Formula	Space group	Theory	Result
Ag5Pt5Sn2	Pmmm	PBEsol	mean density of states in a window of roughly ±0.4 eV centred on E_F 0.453 states/eV per atom
monoclinic ScCuSSe	#12	PET-OMAD-S (machine-learned potential)	wavenumber of the lowest-lying optical phonon at the Brillouin zone centre (negative if imaginary) 82.90 cm^-1